Compound & Case & Method & Remark & Result \\
\hline
reaction Ir(MeCp)(chd)* → Ir(cyclo[CH2CHCHCHCHCH])(MeCp)* + H* on Ir(111) precovered with 5.6 CO per nm² & 1.61 nm² cell, chd: 1,3-cyclohexadiene & r2SCAN+rVV10//rev-vdW-DF2 & the same calculation in rev-vdW-DF2 missed its lab check on clean surfaces' barriers; includes a transfer of charge that depends on the cell, and is probably overstated & energy barrier for the surface reaction from the adsorbed initial state 0.06 eV \\
breakdown of HCOOH* into HCO* and OH* on an Ru(0001) surface carrying a preadsorbed O layer of 9.8 atoms per nm² & surface cell area 1.02 nm² & rev-vdW-DF2 & this method missed its lab check on clean surfaces' barriers; the barrier may be too high, as the path starts above the reactants' lowest state; the layer rearranges into a higher form than its reference, and a lower one may exist & energy barrier for the surface reaction from the adsorbed initial state 0.86 eV; activation energy of the reverse reaction from the separately adsorbed products 0.35 eV; change in apparent activation energy relative to the clean surface, both measured from the gas phase 0.52 eV \\
HCOOH* → HCOO* + H* on Mo(110) precovered with 4.5 N(CH$_3$)$_2$/nm² & surface cell area 1.12 nm² & optB88-vdW//rev-vdW-DF2 & the same calculation in rev-vdW-DF2 missed its lab check on clean surfaces' barriers; the layer rearranges into a higher form than its reference, and a lower one may exist; the barrier may be too high, as the path starts above the reactants' lowest state & energy barrier for the surface reaction from the adsorbed initial state 0.43 eV \\
CCHCCCHCHCC(a) → CHCCCHCHCC(a) + C(a) on the rhodium (100) surface & - & r2SCAN+rVV10//rev-vdW-DF2 & the same calculation in rev-vdW-DF2 missed its lab check; close to its periodic image, so may depend on the cell's size & energy barrier for the surface reaction from the adsorbed initial state 0.88 eV \\